Simulation summary

Task: estimate the r2SCAN+SOC result for the (100) surface of Y2RhSn [P21/m] (11.6 Å film).
Answer: work function 3.8 eV